Computed values

With linear response in LDA, we obtain for Si2Tc4Y [#65] a highest Stoner factor of 0.45.